r2SCAN meta-GGA run on TaHf2N4 [Fd-3m, no. 227], (100) surface plane finished: work function = 3.2 eV